{"formula": "Os", "sg": "P63/mmc, hexagonal", "case": "O_i diffusion, at the highest saddle for diffusion along [001], O next to 3 Os", "xc": "r²SCAN", "Bader charge of O [e]": -0.93, "Bader volume of O [Å³]": 6.6}
{"formula": "wurtzite Al0.67Sc0.33N with Be on 8.33% of the cation sites and O on 8.33% of the anion sites", "case": "stress-free, one quasi-random Al28Sc16Be4N44O4 cell", "xc": "LDA", "longitudinal sound speed along c at open circuit [km/s]": 7.87}
{"formula": "the aqueous equilibrium [Ni(H2O)6]²⁺ + C2H7NO ⇌ [Ni(C2H7NO)(H2O)4]²⁺ + 2 H2O", "case": "ligand, in any protonation state: ethanolamine", "xc": "r2SCAN-D4/SMD//B3LYP-D4 with no outer waters", "remark": "the same calculation in ωB97M-V/SMD missed its lab check; the method's mean absolute error on like measurements is 8.8 log units", "log10 of the binding constant at 25 °C": 8.5}
{"formula": "absorbed moisture (a single H2O, molecular or as two -OH groups) in amorphous indium-gallium-zinc oxide with a metal atom ratio of 5:1:3", "case": "at a site beside a void where it rests at charge 0 as two hydroxyls, with O bonded to In at 2.11 Å, Zn at 2.12 Å, In at 2.28 Å, and O bonded to Zn at 2.13 Å, In at 2.28 Å, Zn at 2.37 Å, Zn at 2.50 Å, Fermi level at the conduction band minimum, against water vapour", "xc": "DD-PBE0", "remark": "a learned potential made the glass; not checked against measurements, and a related check on crystals missed; without dispersion; one site in one model", "formation energy (charge 0) [eV]": -1.42}
{"formula": "reaction Ir(acac)(CO)2* → Ir(CH3C(O)CC(CH3)O)(CO)2* + H* on Ir(211)", "case": "acac: acetylacetonate", "xc": "harmonic transition-state theory on RPBE//rev-vdW-DF2", "log10 of the forward rate constant in s⁻¹ (200 °C)": 5.3, "log10 of the forward rate constant in s⁻¹ (300 °C)": 6.8, "log10 of the forward rate constant in s⁻¹ (400 °C)": 7.9, "log10 of the backward rate constant in s⁻¹ (300 °C, per site at unit coverages)": 0.9, "log10 of the reaction probability per collision from the gas (300 °C)": 0.0}
{"formula": "In2O3:Cl (Ia-3, [Cl] = 9.5×10²⁰ cm⁻³, 2.08% of O sites)", "case": "periodic array of neutral dopants, at the undoped r2SCAN lattice", "xc": "r²SCAN", "remark": "not checked against measurements", "change from spin-orbit coupling in the Fermi level's depth in the band (undoped host with as many electrons in rigid bands) [eV]": -0.001}
{"formula": "[Pd(SO4)(H2O)3] (solvent: water)", "case": "square planar, singlet, ligand bound by 1 sulfuryl O; ligand, in any protonation state: sulfate", "xc": "ωB97M-V/SMD//B3LYP-D4 with no outer waters", "HOMO energy [eV]": -10.039, "LUMO energy (may be a diffuse state) [eV]": -0.621, "continuum solvation energy [kJ/mol]": -302.6, "dipole moment [D]": 24.45}
{"formula": "Y–Cs pair (neutral atoms, isolated)", "case": "lowest electronic state found, head-on collision, by centre-of-mass energy", "xc": "scalar-relativistic ωB97M-V", "remark": "not checked against measurements", "distance of closest approach (at 1 eV) [Å]": 2.603, "distance of closest approach (at 3 eV) [Å]": 2.316, "distance of closest approach (at 10 eV) [Å]": 1.974, "distance of closest approach (at 30 eV) [Å]": 1.645, "distance of closest approach (at 100 eV) [Å]": 1.290, "distance of closest approach (at 300 eV) [Å]": 0.980}
{"formula": "BCl3 on hydroxylated m-HfO2 (-111) with 2.3 on-top OH, 2.3 bridging OH and 2.3 co-adsorbed H2O molecules per nm²", "case": "coverage 0.76 per nm², intact", "xc": "r2SCAN+rVV10 in VASP", "remark": "not checked against measurements; partly dissociated, with a bond stretched by over 18%; a bond of the surface opens", "adsorption energy (negative if bound) [eV]": -2.07}
{"formula": "Al-doped Ge (Fd-3m, 8.1×10²⁰ cm⁻³, 1.85 at.% substitutional Al)", "case": "periodic array of neutral dopants, at the undoped r2SCAN lattice, conduction band edge taken at L", "xc": "r²SCAN", "remark": "not checked against measurements", "change from spin-orbit coupling in the Fermi level's depth in the band (undoped host with as many holes in rigid bands) [eV]": 0.090}
{"formula": "Ga_Co defect 0.9 Å beneath the Co/Si-terminated (100) surface of CoSi", "case": "Ga relaxes off the site", "xc": "RPBE on rescaled rev-vdW-DF2 geometries", "remark": "the same calculation in rev-vdW-DF2 missed its lab check on pure metals", "segregation energy (from the like site 4.3 Å deep, negative if this site is favored) [eV]": -1.76}
{"formula": "Mg in place of one Ru atom 0.7 Å below the Ru(10-10) surface", "xc": "rev-vdW-DF2", "height of Mg above the clean surface's top atoms [Å]": -0.27, "displacement of Mg from the lattice site [Å]": 0.41, "distance from Mg to the nearest Ru [Å]": 2.66, "Bader charge of Mg [e]": 1.43, "largest displacement of a host atom [Å]": 0.12}
{"formula": "the reaction CFO* → CO* + F* on Rh(211)", "xc": "optB88-vdW//rev-vdW-DF2", "remark": "not checked against measurements", "reaction energy (each species adsorbed separately) [eV]": -1.19}
{"formula": "nitrogen-on-oxygen substitutional defect in amorphous indium-gallium-zinc oxide (In:Ga:Zn molar ratio of 1:1:4)", "case": "at an O site originally bonded to Ga at 1.84 Å, Ga at 1.88 Å, Zn at 2.02 Å, Zn at 2.25 Å, Fermi level at the conduction band minimum, against ½N2 and ½O2", "xc": "r²SCAN", "remark": "a learned potential made the glass; not checked against measurements, and a related check on crystals missed; a single hole may be bound too weakly; one site in one model", "formation energy (charge 0) [eV]": 4.54}
{"formula": "free-standing (0001) film of 6 cation layers cut from hexagonal (P-3m1) La2O3", "case": "indexed on a 3.9 × 3.9 × 6.1 Å cell, bare", "xc": "r2SCAN+rVV10", "remark": "not checked against measurements", "mean cation Bader charge in cation layer 1 (counted from the surface, mean of both faces) [e]": 2.08, "mean cation Bader charge in cation layer 2 (counted from the surface, mean of both faces) [e]": 2.08, "mean cation Bader charge in cation layer 3 (counted from the surface, mean of both faces) [e]": 2.08}
{"formula": "diamond cubic Si", "case": "substitutional Mg, charge 0, spin 1, about C3v symmetry, nucleus: Mg with 4 Si at 2.49 to 2.61 Å, part of the defect, 2.58 Å from the atom with the most spin", "xc": "DD-PBE0 on HSE06 geometries", "net spin on the atom (in its Voronoi cell) [electrons]": 0.200}
{"formula": "(0001) face of beta-Si3N4 bearing 6.0 NH2 and 6.0 NH species per square nanometre", "case": "surface N atom (bonded to H and Si, and to Hf of the adsorbate; accepting an H bond from N; 0.1 Å above the adsorbate-free surface's top heavy atom) beside the adsorbed product of the step N-H* + HfCp(NMe2)3 → N-Hf(NMe2)3* + CpH, coverage 0.67 per nm²", "xc": "r2SCAN+rVV10", "remark": "the product may have lower forms", "bond length N-H [Å]": 1.01, "bond length N-Si [Å]": 1.70, "bond length N-Hf (to the adsorbate) [Å]": 2.12, "hydrogen-bond length from H to its acceptor (accepted from N) [Å]": 2.23}
{"formula": "dissociation of gaseous SOCl⁺ into SCl and O⁺", "xc": "ωB97M-V//ωB97X-D3(BJ)", "remark": "not checked against measurements; unsure, as CCSD(T) disagrees", "dissociation energy at 0 K [eV]": 9.06}
{"formula": "the reaction SiH2I2* → SiH2I* + I* on Ni/Si-terminated NiSi(111) precovered with 2.6 Si per nm²", "case": "1.16 nm² cell", "xc": "harmonic transition-state theory on r2SCAN+rVV10//rev-vdW-DF2", "remark": "the same calculation in rev-vdW-DF2 missed its lab check on clean surfaces' barriers", "log10 of the forward rate constant in s⁻¹ (200 °C)": 7.2, "log10 of the forward rate constant in s⁻¹ (300 °C)": 8.1, "log10 of the forward rate constant in s⁻¹ (400 °C)": 8.7, "log10 of the backward rate constant in s⁻¹ (300 °C, per site at unit coverages)": -1.0, "log10 of the reaction probability per collision from the gas (300 °C)": -3.7}
{"formula": "Al(CH3CH(CH3)O)I adsorbed on Al-terminated Al3Ti(110)", "xc": "rev-vdW-DF2", "remark": "this method missed its lab check", "formation energy (against Al(s), CH4(g), H2O(g), HI(g) and H2(g)) [eV]": -1.66}
{"formula": "gaseous Zr(MeCp)2Me(OMe)", "case": "name: methoxo(methyl)bis(methylcyclopentadienyl)zirconium", "xc": "binary-encounter-Bethe (BEB) theory on Hartree-Fock orbitals with an ωB97M-V threshold", "remark": "not checked against measurements; Hartree-Fock's electronic state may differ from DFT's", "peak total electron-impact ionization cross section [Å²]": 38.0, "electron energy at the peak of the ionization cross section [eV]": 75}
{"formula": "gas-phase reaction Zr(OMe)3(OtBu) → Zr(OMe)2(OtBu) + OMe", "xc": "CCSD(T)//PBE0-D3(BJ)", "remark": "not checked against measurements", "bond dissociation enthalpy at 298 K [kJ/mol]": 472.6}
{"formula": "perovskite SrTiO3 with 1 Al for Ti and 1 Ta for Ti in 8 formula units", "case": "lowest arrangement found, stress-free, space group Pm, pseudocubic axes a ≤ b ≤ c", "xc": "r2SCAN+rVV10", "remark": "not checked against measurements; omits the quantum motion that keeps real SrTiO3 non-polar; includes local shifts around the defects", "mean polar displacement of Ti along a [Å]": 0.029, "mean polar displacement of Ti along b [Å]": 0.027, "mean polar displacement of Ti along c [Å]": 0.000}
{"formula": "a single Cu adatom on Pd(100)", "xc": "PBEsol", "remark": "the same calculation in r2SCAN+rVV10 missed its lab check on metal adatoms", "adsorption energy from the free atom (negative if bound) [eV]": -3.778}